Task: estimate the rev-vdW-DF2 on r2SCAN+rVV10 geometries result for one Re atom on free-standing graphene with a Stone-Wales defect (remark: the same calculation in r2SCAN+rVV10 missed its lab check).
Answer: energy change from an adatom on the pristine sheet to the most stable site -2.96 eV and energy at the top of the pass-through path measured from the adatom state on the pristine monolayer 0.12 eV